DFT results

compound  symmetry  case  functional  work function [eV]
MgYAg(10-10) slab  P-62m  slab thickness = 13.1 Å  DFT (PBEsol)  3.27